First-principles data

compound; case; theory; remark; initial-state O 1s core-level binding energy shift relative to the O average in the defect-free film [eV]; initial-state O 1s core-level shift (CLS) from the same atom's binding energy in the pristine structure [eV]
amorphous InGaZnO4 (cooled at 270 K/ps); "O atom (bonded to 1 In, 1 Ga and 2 Zn; 2.31 Å from the defect) at an O vacancy (charge 0; the missing O was bonded to 1 In and 2 Ga; nearest metals Ga at 1.4 Å, Ga at 1.5 Å, In at 2.3 Å, In at 3.3 Å and In at 3.7 Å)"; r²SCAN; "not checked against measurements; a learned potential made the glass; includes a lasting rearrangement of the glass; with the core hole its sign may differ"; 0.32; 0.25